Simulation summary

formula & symmetry & theory & formation energy [eV per atom] \\
\hline
tetragonal Rb2LiAlF6 & P4/mmm, #123 & r²SCAN0 & -3.50 \\
monoclinic RbMnCl4 & P21/c, #14 & r²SCAN+U+rVV10 & -1.61 \\
double perovskite LiBa2IO6 & - & r2SCAN & -2.02 \\
cubic ordered Mg1.5Zn1.5N2 & I213, #199 & HSE06 & -0.40 \\